DFT-PBE gives Al5PAs4 (space group I-4m2) (in the Ga5PAs4 lattice) a direction-averaged hole mass mh (harmonic mean) of 0.248 mₑ.

DFT-PBE gives Mg2CdZnO4 (space group Imm2) a direction-averaged hole mass mh (harmonic mean) of 0.758 mₑ and a relative energy vs. the P4mm ordering with 29% heteroatomic pairs of -1.848 meV atom⁻¹.